| crystal | symmetry | theory | result |
|---|---|---|---|
| Y2PN | P4/mmm | PBE | theoretical density 4.874 g cm⁻³; average nearest-neighbor distance ⟨d_NN⟩ 2.661 Å; mean bond length at the N site for 6-fold coordination 2.667 Å; mean bond length at the P site for 6-fold coordination 2.667 Å |
| Cs3Cd2PbF9 | P-3m1 | r²SCAN | theoretical density 5.706 g cm⁻³; average nearest-neighbor distance ⟨d_NN⟩ 2.446 Å; lattice parameter a 6.494 Å; lattice parameter c 7.981 Å; mean bond length at the Pb site for 6-fold coordination 2.416 Å; mean bond length at the Cd site for 6-fold coordination 2.241 Å |
| Ti2GeO6 | C2 | r²SCAN | theoretical density 2.967 g cm⁻³; average nearest-neighbor distance ⟨d_NN⟩ 1.772 Å; lattice parameter a 9.055 Å; unit-cell parameter b 5.574 Å; lattice parameter c 5.872 Å; lattice angle β of the conventional cell 93.09 ° |
| YScTa2O8 | P1 | PBEsol | theoretical density 7.473 g cm⁻³; average nearest-neighbor distance ⟨d_NN⟩ 1.966 Å; lattice parameter a 5.095 Å; unit-cell parameter b 5.150 Å; lattice parameter c 5.329 Å; mean bond length at the Sc site for 7-fold coordination 2.186 Å |
| FeCoNi2B2 | Fmm2 | r²SCAN | theoretical density 8.018 g cm⁻³; average nearest-neighbor distance ⟨d_NN⟩ 2.116 Å; mean bond length at the Fe site for 15-fold coordination 2.472 Å; mean bond length at the Co site for 15-fold coordination 2.469 Å |
| Ge2HfSiN4O2 | P1 | PBEsol | theoretical density 4.959 g cm⁻³; average nearest-neighbor distance ⟨d_NN⟩ 1.756 Å; lattice parameter a 5.175 Å; unit-cell parameter b 5.670 Å; lattice parameter c 5.677 Å; mean bond length at the Si site for 4-fold coordination 1.710 Å |
| Si2GeC | Cm | PBEsol | theoretical density 3.911 g cm⁻³; average nearest-neighbor distance ⟨d_NN⟩ 2.035 Å; lattice parameter a 12.59 Å; unit-cell parameter b 3.443 Å; lattice parameter c 6.104 Å; lattice angle β of the conventional cell 115.3 ° |
| CdSnI4 | C2/m | rev-vdW-DF2 | theoretical density 5.320 g cm⁻³; average nearest-neighbor distance ⟨d_NN⟩ 3.060 Å; lattice parameter a 14.08 Å; unit-cell parameter b 4.354 Å; lattice parameter c 7.652 Å; lattice angle β of the conventional cell 100.5 ° |
| PbB2C2 | I4/mcm | PBE | theoretical density 6.723 g cm⁻³; average nearest-neighbor distance ⟨d_NN⟩ 1.827 Å; lattice parameter a 5.387 Å; lattice parameter c 8.606 Å; mean bond length at the Pb site for 16-fold coordination 2.976 Å |
| Ir2PdNiSi2Ge2 | Pm | PBEsol | theoretical density 10.82 g cm⁻³; average nearest-neighbor distance ⟨d_NN⟩ 2.398 Å; lattice parameter a 5.443 Å; unit-cell parameter b 3.517 Å; lattice parameter c 6.019 Å; lattice angle β of the conventional cell 90.08 ° |
| K3NaAu8 | P3m1 | PBE | theoretical density 10.33 g cm⁻³; average nearest-neighbor distance ⟨d_NN⟩ 3.029 Å; lattice parameter a 5.724 Å; lattice parameter c 9.719 Å; mean bond length at the K site for 16-fold coordination 3.446 Å; mean bond length at the Na site for 16-fold coordination 3.413 Å |
| W2TeSe3 | P3m1 | rev-vdW-DF2 | theoretical density 9.298 g cm⁻³; average nearest-neighbor distance ⟨d_NN⟩ 2.581 Å; lattice parameter a 3.361 Å; lattice parameter c 13.36 Å; mean bond length at the Te site for 3-fold coordination 2.727 Å; mean bond length at the Se site for 3-fold coordination 2.553 Å |
| Al6As5P | Cm | PBE | theoretical density 3.410 g cm⁻³; average nearest-neighbor distance ⟨d_NN⟩ 2.441 Å; lattice parameter a 6.969 Å; unit-cell parameter b 12.07 Å; lattice parameter c 6.968 Å; lattice angle β of the conventional cell 109.5 ° |
| Ca3Zn6As3BiP2 | P31m | PBE | theoretical density 5.125 g cm⁻³; average nearest-neighbor distance ⟨d_NN⟩ 2.601 Å; lattice parameter a 7.296 Å; lattice parameter c 7.086 Å; mean bond length at the Bi site for 4-fold coordination 2.783 Å; mean bond length at the P site for 4-fold coordination 2.473 Å |
| La4Hf2ZrO12 | R-3 | PBEsol | theoretical density 7.765 g cm⁻³; average nearest-neighbor distance ⟨d_NN⟩ 2.136 Å; lattice parameter a 5.786 Å; lattice parameter c 26.46 Å; mean bond length at the Zr site for 6-fold coordination 2.088 Å; mean bond length at the Hf site for 6-fold coordination 2.088 Å |
| Li4La4SiGe5 | Cm | PBEsol | theoretical density 5.549 g cm⁻³; average nearest-neighbor distance ⟨d_NN⟩ 2.716 Å; lattice parameter a 18.79 Å; unit-cell parameter b 4.491 Å; lattice parameter c 6.914 Å; lattice angle β of the conventional cell 90.01 ° |
| NaLiZn3Te4 | P-43m | PBEsol | theoretical density 5.018 g cm⁻³; average nearest-neighbor distance ⟨d_NN⟩ 2.677 Å; lattice parameter a 6.246 Å; mean bond length at the Na site for 4-fold coordination 2.789 Å; mean bond length at the Li site for 4-fold coordination 2.620 Å |
| BiCl2F | P4/mmm | r²SCAN | theoretical density 3.773 g cm⁻³; average nearest-neighbor distance ⟨d_NN⟩ 2.477 Å; mean bond length at the F site for 2-fold coordination 2.251 Å; mean bond length at the Cl site for 2-fold coordination 2.702 Å |
| In4AlAs5 | I-4 | PBE | theoretical density 5.059 g cm⁻³; average nearest-neighbor distance ⟨d_NN⟩ 2.581 Å; lattice parameter a 9.628 Å; lattice parameter c 6.096 Å; mean bond length at the As site for 4-fold coordination 2.640 Å |
| AlGaP2O8 | C2 | PBEsol | theoretical density 2.702 g cm⁻³; average nearest-neighbor distance ⟨d_NN⟩ 1.578 Å; lattice parameter a 7.106 Å; unit-cell parameter b 7.089 Å; lattice parameter c 6.995 Å; lattice angle β of the conventional cell 90.58 ° |
| RbKTc2O8 | I-4 | PBEsol | theoretical density 3.514 g cm⁻³; average nearest-neighbor distance ⟨d_NN⟩ 1.901 Å; lattice parameter a 5.744 Å; lattice parameter c 12.85 Å; mean bond length at the K site for 8-fold coordination 2.858 Å; mean bond length at the Rb site for 8-fold coordination 2.903 Å |
| Si4GeC3 | P-43m | PBEsol | theoretical density 3.643 g cm⁻³; average nearest-neighbor distance ⟨d_NN⟩ 1.991 Å; lattice parameter a 4.653 Å; mean bond length at the C site for 4-fold coordination 1.961 Å; mean bond length at the Ge site for 4-fold coordination 2.201 Å |
| TiSnGe4O12 | C2 | r²SCAN | theoretical density 4.529 g cm⁻³; average nearest-neighbor distance ⟨d_NN⟩ 1.764 Å; lattice parameter a 10.04 Å; unit-cell parameter b 8.990 Å; lattice parameter c 5.598 Å; lattice angle β of the conventional cell 109.7 ° |
| Sc4ZrTi2O12 | R-3 | PBE | theoretical density 4.261 g cm⁻³; average nearest-neighbor distance ⟨d_NN⟩ 2.012 Å; lattice parameter a 5.247 Å; lattice parameter c 27.40 Å; mean bond length at the Ti site for 6-fold coordination 1.995 Å; mean bond length at the Zr site for 6-fold coordination 2.116 Å |
| LaYTaNbO8 | P2 | PBE | theoretical density 6.561 g cm⁻³; average nearest-neighbor distance ⟨d_NN⟩ 1.999 Å; lattice parameter a 5.235 Å; unit-cell parameter b 5.640 Å; lattice parameter c 5.432 Å; lattice angle β of the conventional cell 96.44 ° |
| Al3GaO6 | Cm | PBE | theoretical density 4.125 g cm⁻³; average nearest-neighbor distance ⟨d_NN⟩ 1.832 Å; lattice parameter a 12.05 Å; unit-cell parameter b 2.966 Å; lattice parameter c 5.730 Å; lattice angle β of the conventional cell 104.1 ° |
| Co2NiSn2S2 | C2/m | PBEsol | theoretical density 7.469 g cm⁻³; average nearest-neighbor distance ⟨d_NN⟩ 2.291 Å; lattice parameter a 9.165 Å; unit-cell parameter b 5.322 Å; lattice parameter c 5.336 Å; lattice angle β of the conventional cell 125.2 ° |
| LiZn5 | P-62m | PBE | theoretical density 6.327 g cm⁻³; average nearest-neighbor distance ⟨d_NN⟩ 2.701 Å; lattice parameter a 4.829 Å; lattice parameter c 4.338 Å; mean bond length at the Li site for 12-fold coordination 2.744 Å; mean bond length at the Zn site for 12-fold coordination 2.745 Å |
| Sn8SSe5Te2 | Pm | rev-vdW-DF2 | theoretical density 6.000 g cm⁻³; average nearest-neighbor distance ⟨d_NN⟩ 2.788 Å; lattice parameter a 8.997 Å; unit-cell parameter b 4.252 Å; lattice parameter c 12.62 Å; lattice angle β of the conventional cell 110.7 ° |
| MnPdSi | P-62m | LDA | theoretical density 7.961 g cm⁻³; average nearest-neighbor distance ⟨d_NN⟩ 2.421 Å; lattice parameter a 6.311 Å; lattice parameter c 3.437 Å; mean bond length at the Si site for 9-fold coordination 2.483 Å |
| Bi5Sb3Te3Se3 | Cm | PBE | theoretical density 7.284 g cm⁻³; average nearest-neighbor distance ⟨d_NN⟩ 2.977 Å; lattice parameter a 28.27 Å; unit-cell parameter b 4.358 Å; lattice parameter c 7.546 Å; lattice angle β of the conventional cell 95.49 ° |
| ZrSi7C8 | P3m1 | PBE | theoretical density 3.568 g cm⁻³; average nearest-neighbor distance ⟨d_NN⟩ 1.904 Å; lattice parameter a 6.340 Å; lattice parameter c 5.132 Å; mean bond length at the Si site for 4-fold coordination 1.911 Å; mean bond length at the Zr site for 4-fold coordination 2.139 Å |